Simulation summary

When monoclinic Ba2S6SmU (space group P2_1/c) is calculated with r²SCAN+rVV10, the principal EFG component V_zz at the Ba site is -4.58 ×10²¹ V/m², the EFG asymmetry (Ba) is 0.18, the modulus of the barium nuclear quadrupole coupling e²Qq/h is 26.2 MHz and the highest ν_NQR(Ba) is 13.1 MHz.